Formula & Symmetry & System & Method & Remark & Substitution energy [eV] \\
\hline
α-tin(II) oxide & - & carbon atom occupying an oxygen lattice site, on 1 of 16 sublattice sites & r²SCAN & doubtful: it includes the strain energy of another functional's geometry & 6.23 \\
Pd5CuIn2 & No. 55 & platinum atom occupying a copper lattice site, on 1 of 4 sublattice sites & SG4 & doubtful: it includes the strain energy of another functional's geometry & 0.17 \\